Simulation summary

copper (Cu) (space group Fm$\bar{3}$m, #225), foreign Ga atom on the (111) crystal face, unreconstructed (557) slab with close-packed, square-faceted steps and 12.4 Å terraces, Ga embedded in the outermost layer on step-foot Cu sites at 7.6 Å intervals along the step by GGA-PBEsol (remark: converged only to about 0.04 eV) → change in the work function from the clean surface's 0.01 eV